[MACE-MPA-0 (machine-learned potential)] Ni2Pt3PdSi3 (Amm2): compression modulus = 159 GPa